Computed values

PBEsol+DMFT run on cubic TiMnPtAl in F-43m, no. 216 finished: maximum PM-phase persistent d-shell moment = 0.147 μB, largest instantaneous d-electron local moment = 1.752 μB
PBEsol+DMFT run on B2 VRu, substitutional Fe on the vanadium site (Fe_V), 25% Fe substitution finished: maximum PM-phase persistent d-shell moment = 2.381 μB, largest instantaneous d-electron local moment = 2.690 μB
PBEsol+DMFT run on monoclinic FeCo6Ni2 in C2/m, no. 12 finished: maximum PM-phase persistent d-shell moment = 2.142 μB, largest instantaneous d-electron local moment = 2.546 μB
PBEsol+DMFT run on bcc elemental iron finished: maximum PM-phase persistent d-shell moment = 1.923 μB, largest instantaneous d-electron local moment = 2.429 μB